Formula & Symmetry & Functional & Elastic stiffness coefficient c$_{13}$ [GPa] & Elastic stiffness coefficient c$_{33}$ [GPa] & Elastic stiffness coefficient c$_{44}$ [GPa] & Polycrystalline Poisson's ratio ν (Hill average) \\
\hline
trigonal Sn$_3$S$_5$Se & P31m & HSE06+D3(BJ) & 16.00 & 39.15 & 13.49 & 0.238 \\